Computed values

1. sodium strontium phosphide NaSrP [P-62m], +1% (0001) biaxial strain, out-of-plane dimension fixed: GLLB-SC computed smallest direct gap 2.958 eV
2. yttrium gallium oxide YGaO3 [R32], ordering with R32 symmetry, 57% of pairs unlike: MACE-MPA-0 (machine-learned potential) energy relative to the R32 order with 71% unlike pairs 8.905 meV/atom